Computed values

With r2SCAN+rVV10, we obtain for N substituting for C (site 1 of 2) in PbC2O4 (P-1) (1 in 8) a net spin moment of the cell of 1 μB and a largest spin moment on one atom of 0.302 μB.